DFT-r2SCAN run on H_i in amorphous InGaZnO4, charge -1, with H bonded to Zn at 1.59 Å, In at 1.93 Å, and 2.67 Å from the nearest O (remark: a learned potential made the glass; this method's wavenumbers just missed their lab check) finished: highest harmonic wavenumber of H = 1754 cm⁻¹, Bader charge on H = -0.45 e